DFT results

We ran LAK on r2SCAN geometries on InSb (F-43m) with Be on 1.56% of the In sites (2.3×10²⁰ cm⁻³) (periodic array of neutral dopants, at the undoped r2SCAN+rVV10 lattice, no spin-orbit coupling) (remark: the same calculation in HSE06 missed its lab check) and found that its optical band gap widening is 0.273 eV, its hole Drude effective mass is 0.376 m₀ and its unscreened plasma frequency is 0.910 eV.
We ran LAK on r2SCAN geometries on GaSb (F-43m) with Zn on 1.56% of the Ga sites (2.7×10²⁰ cm⁻³) (periodic array of neutral dopants, at the undoped r2SCAN+rVV10 lattice, no spin-orbit coupling) (remark: the same calculation in HSE06 missed its lab check) and found that its optical band gap widening is 0.305 eV, its hole Drude effective mass is 0.313 m₀ and its unscreened plasma frequency is 1.10 eV.
When Zn<sub>2</sub>SnO<sub>4</sub> (P<sub>4122</sub>):Ga_Zn 6.25%, 1.5×10²¹ cm⁻³ (ordered neutral dopants, site CN = 6 (O neighbors), undoped-host lattice (r2SCAN), site sym. 2, w/o SOC) is calculated with HSE06 on r2SCAN geometries (remark: this method missed its lab check; another form is close in energy, and other methods may prefer it), the ΔE<sub>BM</sub> (pristine host, rigid-band model, equal electron density) is 1.384 eV, the electron optical mass (pristine host, rigid-band model, same carrier concentration) is 0.454 m₀ and the unscreened ħω_p (undoped host, rigid bands, same electron concentration) is 2.17 eV.
When InGaZnO<sub>4</sub>:I (R3m) at a doping concentration of 7.7×10²⁰ cm⁻³ (1.56% of O replaced) (Ga and Zn in separate layers, periodic neutral dopants, site beside 1 Ga and 3 Zn, undoped r2SCAN lattice, no SOC) is calculated with TASK on r2SCAN geometries (remark: the same calculation in HSE06 missed its lab check), the ΔE<sub>BM</sub> (pristine host, rigid-band model, equal electron density) is 0.922 eV, the electron optical mass (pristine host, rigid-band model, same carrier concentration) is 0.402 m₀ and the unscreened ħω_p (undoped host, rigid bands, same electron concentration) is 1.62 eV.